First-principles data

r²SCAN+rVV10 predicts that a wurtzite Al0.67Sc0.33N(0001) film sandwiched between two Mo(110) electrodes under short-circuit boundary conditions (8 cation planes thick, ordered alloy with zigzag chains of the rarer cation, bcc Mo strained to fit the film, abrupt single-domain model, with 1/3 N removed and 1/3 O added for each outermost cation at its top interface, polarized toward the top interface, at the interface that the polarization points toward) (remark: not checked against measurements) has a distance from the film's outermost cations to the electrode's first plane of 2.52 Å, a buckling of the electrode's first plane of 0.30 Å, a Bader charge of the nearer half of the electrode of -3.57 e/nm², a mean Bader charge of the film's outermost N of -2.21 e, a mean Bader charge of the film's outermost O of -1.68 e and a greatest height of the film's N beyond its outermost cations of -0.51 Å.
HSE06 ΔSCF predicts that a Hf atom (bonded to 4 O at 1.94 to 2.23 Å and 1 Hf at 3.23 Å; 1.7 Å from the defect's centre; 1.0 Å into the monoclinic HfO2 from the interface) at an O vacancy (charge 0; 0.8 Å into the monoclinic HfO2 from the interface) in a stack of monoclinic-phase (001) HfO2 on top of a-SiO2 (remark: atoms' shifts narrowly missed their lab check; one small model of the interface; the frozen core made Hf's shifts 21% too large in test molecules) has a core-level Hf 4f binding-energy shift (relative to the mean line inside the monoclinic HfO2 without the defect) of -0.77 eV.
RPBE//rev-vdW-DF2 gives the reaction AlClF* → AlF* + Cl* on Al-terminated NiAl(100) an activation barrier from the adsorbed reactant of 0.28 eV.
r²SCAN+rVV10 predicts that the ligand transfer F* + ZrCl4 → Cl* + ZrFCl3, which hands Cl to a top Zn atom (originally bonded to 4 F and 1 O) on fluorinated wurtzite ZnO(10-10), with 11.9 F per nm² (1.34 nm² cell) (remark: this method missed its lab check on barriers; a higher saddle may lie on the way; the surface is metastable, as it has a lower form) has a transition-state energy (relative to the separated reactants) of -1.92 eV and a reverse barrier (from the adsorbed products) of 0.56 eV.
PBEsol + harmonic transition-state theory on rescaled r²SCAN geometries and vibrations gives phosphorus interstitial migration in WSi2 (tungsten disilicide) in I4/mmm (on the way P takes a site of Si and pushes that atom out, in the fastest direction, along [001]) (remark: not checked against measurements; most of the impurity would be trapped at vacancies, so a measured diffusivity would be lower; reaching this path from the most stable site may cost more) a log10 of the diffusivity in m²/s (100 °C) of -20.6, a log10 of the diffusivity in m²/s (400 °C) of -14.1, a log10 of the diffusivity in m²/s (800 °C) of -11.1, an activation energy of diffusion (Arrhenius slope at 400 °C) of 1.08 eV and a log10 of the diffusion prefactor D0 in m²/s (400 °C) of -6.0.
rev-vdW-DF2 predicts that the PtSSe-on-PtSe2 bilayer, AbC BcA stacked, with the PtSSe layer ordered S-Pt-Se upward (sites lettered from the bottom, anions in capitals, strained to a common lattice) (remark: not checked against measurements; sensitive to the choice of valence shells) has an energy relative to AbC AbC stacking of 71.63 meV per unit cell and an interlayer spacing between the facing atomic planes of 2.985 Å.
r²SCAN+rVV10 gives O3 on unpassivated GaP(110) (coverage 0.80 per nm², reacted: split into O (on Ga and P), PO (with P from the surface, on Ga) and O (on Ga), 2 O-O bonds opened) a nonlocal dispersion term of the adsorption energy of -0.15 eV.
optB86b-vdW on r²SCAN geometries gives a bismuth-for-aluminum substitution in RuAl (ruthenium aluminide) in Pm-3m (rich limits set by the pure elements or spontaneous vacancies, ignoring other compounds) (remark: not checked against measurements) a solution energy (Ru-rich, Bi from bulk Bi) of 1.61 eV and a solution energy (Al-rich, Bi from bulk Bi) of 2.87 eV.
DD-PBE0 on HSE06 geometries gives a defect pair of a hafnium-for-yttrium substitution and a calcium-for-yttrium substitution in bixbyite yttria (charge -1, spin 1/2, on the Y site with 6 O at a mean 2.28 Å and the Y site with 6 O at a mean 2.28 Å, about C1 symmetry, nucleus: Y with 6 O at 2.24 to 2.38 Å, 3.79 Å from the atom with the most spin) a net spin on the atom (in its Voronoi cell) of 0.129 electrons.
rev-vdW-DF2 gives the reaction Mo(C2H5)Cp2Cl* → Mo(C2H4)Cp2Cl* + H* on Mo(110) (remark: the barrier may be far too high, as the path may not begin at the reactant's lowest pose) a C-H distance in the transition state (breaking bond) of 1.48 Å, a magnitude of the transition state's imaginary frequency (rigid slab) of 716 cm-1, a net Bader charge on the adsorbate in the transition state of -2.90 e and a zero-point correction to the forward barrier of -0.15 eV.
TASK on r²SCAN geometries predicts that S-doped AlP (F-43m, 6.25% of P sites substituted, 1.5×10²¹ cm⁻³) (periodic array of neutral dopants, at the undoped r2SCAN lattice, no spin-orbit coupling) (remark: not checked against measurements) has a Fermi level above the conduction band edge (undoped host with as many electrons in jellium) of 0.567 eV.
PBEsol (partly with r²SCAN force constants) + T-matrix and Boltzmann transport predicts that Se on O's site in beta-Ga2O3 in C2/m (threefold (two octahedral Ga neighbors) O site, charge +2, Se relaxed off the site, no free-carrier scattering, averaged over directions) (remark: the same calculation in r2SCAN missed its lab check on dopants that give free carriers; the defect's scattering is probably a little low) has a lattice thermal conductivity at 300 K (1e17 defects/cm³) of 17.0 W/(m K), a lattice thermal conductivity at 300 K (1e18 defects/cm³) of 16.9 W/(m K), a lattice thermal conductivity at 300 K (1e19 defects/cm³) of 16.1 W/(m K), a lattice thermal conductivity at 300 K (1e20 defects/cm³) of 11.8 W/(m K) and a lattice thermal conductivity at 300 K (1e21 defects/cm³) of 5.55 W/(m K).
r²SCAN-D4/SMD//B3LYP-D4 gives the aqueous cleavage of the Al-O bond of Al(OH)2(H2O)-OSi(OH)3 (a cluster model of a silicate of Al) by acid hydrolysis with H3O⁺ (3 further explicit waters, etchant at 1 mol/L, hydrolysis) (remark: this method missed its lab check; the change with temperature is unreliable; the metal has fewer neighbors than in many solids, so may react far more easily than its film; the metal may hold too few waters; ωB97M-V's barriers on metals are below measured ones; forms with a further bridge, which can be much lower, were left out) a log10 of the Eyring rate per bond in s⁻¹ (80 °C, 1 mol/L of etchant) of 6.5.
PBEsol on r²SCAN geometries gives Sc migration by the vacancy mechanism in Zr in P63/mmc (on Zr's site, paired with a vacancy of Zr) (remark: the same calculation in r2SCAN missed its lab check on differences between solutes) an activation energy of diffusion with equilibrium vacancies of 2.78 eV and an activation energy of diffusion at a fixed vacancy concentration of 0.61 eV.
rev-vdW-DF2 gives the reaction SiH3N(CH3)2* → N(CH3)2* + SiH3* on Si-terminated CoSi2(111) precovered with 3.4 (EtCp) per nm² (1.49 nm² cell) (remark: this method missed its lab check on clean surfaces' barriers; the layer has a lower arrangement that the search missed; it binds differently on the clean surface; the clean surface's cell may differ in width; the clean surface's value is doubtful) an energy of the transition state less that on the clean surface, both relative to the gas of 1.42 eV.
HSE06 + transition-state theory with r²SCAN prefactors gives H interstitial in amorphous In-W-Zn-O (In:W:Zn = 3:1:2) (155-atom sample no. 5) (remark: a learned potential made the glass; the activation energy is too high, to judge by measurements on In-Ga-Zn oxides) an activation energy of the defect's diffusivity (charge +1, 100 to 400 °C) of 1.15 eV and a log10 of the diffusivity's Arrhenius prefactor in cm²/s (charge +1, 100 to 400 °C) of -2.0.
LC-ωPBE-D3(BJ)/SMD//B3LYP-D4 gives acid hydrolysis of the Si–C bond in the low-k organosilicate cluster model Si(OH)3-CH3 by aqueous H3O⁺ (1 further explicit water, etchant at 1 mol/L, dissociative path) (remark: this method missed its lab check; with so few waters the separated reactants lie too high, so the etchant seems too reactive) a Gibbs energy of the reactant complex relative to the separated reactants (25 °C) of 20.3 kJ/mol, a Gibbs energy of the first transition state relative to the separated reactants (Si-C breaks and H transfer, 25 °C) of 160.2 kJ/mol, a Gibbs energy of the first intermediate relative to the separated reactants (with the bond broken and nothing in its place, 25 °C) of 140.0 kJ/mol, a Gibbs energy of the second intermediate relative to the separated reactants (with the bond broken and nothing in its place, 25 °C) of 146.9 kJ/mol and a Gibbs energy of the product complex relative to the separated reactants (25 °C) of -39.2 kJ/mol.
RPBE on r²SCAN+rVV10 geometries gives a shorted capacitor of tetragonal (P42/nmc) ZrO2 (100) between Ni(001) electrodes (8 cation planes thick, clamped to the polar phase's lattice, pseudocubic indices, fourfold axis in the plane along the polar phase's long axis, fcc Ni strained to fit the film, abrupt single-domain model) (remark: the same calculation in HSE06 missed its lab check) an electron barrier (mean of both interfaces) of 0.90 eV and a hole barrier (mean of both interfaces) of 3.25 eV.
DFT-r2SCAN predicts that the molybdenum recoil atom in MoS2 (molybdenum disulphide) (2H polytype, bonded to 6 S, 150-atom cell at 0 K, at r2SCAN+rVV10's lattice, kicked along [0.69 0.31 -1 -0.51], 31° from pointing at a bonded neighbour, on a line that passes 1.2 Å from the S atom 2.1 Å ahead, one trajectory after a recoil of 22.6 eV) (remark: not checked against measurements) has a potential energy over the perfect crystal's (at the trajectory's highest frame) of 17.63 eV.
DFT-r2SCAN gives a Zn atom (bonded to 4 O; 3.69 Å from the defect) at interstitial H (charge -1; as a hydroxyl; nearest metals Ga at 2.4 Å, Zn at 2.4 Å, Zn at 2.8 Å, Zn at 3.0 Å and Zn at 3.1 Å) in amorphous Ga-Zn oxide (Ga:Zn = 1:5) (remark: not checked against measurements; a learned potential made the glass; metals trap two of the electrons, and in HSE06 such forms are almost never as stable as charge +1; includes a lasting rearrangement of the glass; without the cell's charged background, about 0.2 eV higher per unit of positive charge; with the core hole its sign may differ) an initial-state Zn 1s binding-energy shift (relative to its element's mean in the defect-free film) of -0.15 eV and an initial-state Zn 1s binding-energy shift (relative to the same atom without the defect) of -0.04 eV.
HSE06 ΔSCF on r²SCAN geometries predicts that an In atom (neighbours O at 2.07, 2.08, 2.11, 2.22, 2.32 and 2.39 Å; nearest metal Ga at 2.98 Å) in amorphous In-Ga-Zn oxide (In:Ga:Zn = 1:1:2) (defect-free, quenched sample 7) (remark: not checked against measurements; a learned potential made the glass) has a core-level In 3d binding-energy shift (relative to its element's mean in the defect-free film) of -0.29 eV.
LAK on r²SCAN geometries gives a Ga atom (bonded to 5 O; 2.47 Å from the defect) at an O vacancy holding two H (charge +2; as one H on metal and a hydroxyl; the missing O was bonded to 1 In and 2 Ga; nearest metals Ga at 1.8 Å, In at 2.2 Å, Ga at 2.5 Å, Ga at 3.4 Å and Ga at 3.8 Å) in amorphous indium gallium zinc oxide with an atomic ratio of In:Ga:Zn = 2:3:1 (remark: such values missed their lab check; a learned potential made the glass) a quadrupole coupling C_Q of ⁷¹Ga of -16.0 MHz.
DFT-HSE06 predicts that an iridium-for-zirconium substitution in monoclinic zirconium dioxide (charge +3, spin 2, about C1 symmetry, nucleus: O with 1 Ir at 1.86 Å and 2 Zr at 2.20 to 2.26 Å, 1.86 Å from the atom with the most spin) has a principal ¹⁷O hyperfine value (smallest in size) of 6.65 MHz, a principal ¹⁷O hyperfine value (middle in size) of -9.66 MHz, a principal ¹⁷O hyperfine value (largest in size) of -16.6 MHz and a core-polarization part of the isotropic ¹⁷O hyperfine coupling of 10.4 MHz.
transition-state theory on r²SCAN+rVV10 predicts that one N2 molecule in a-SiOₓ (x = 1.5, Si44O66 model) (at one cell's bottleneck, in a ring of 8 Si and 6 O atoms, centred 2.07 Å from the nearest atom of the undisturbed glass, closest contact N to O 2.44 Å) (remark: not checked against measurements; the glass is a bond-switching model; the top is approximate, as no saddle converged; uncertain by an order of magnitude or more; a real film may be far more permeable) has a log10 of the permeability in mol/(m s Pa) (that cell's, dilute gas, 25 °C) of -39.2, a log10 of the permeability in mol/(m s Pa) (that cell's, dilute gas, 200 °C) of -30.4, a log10 of the permeability in mol/(m s Pa) (that cell's, dilute gas, 400 °C) of -25.9 and a log10 of the permeability in mol/(m s Pa) (that cell's, dilute gas, 900 °C) of -21.3.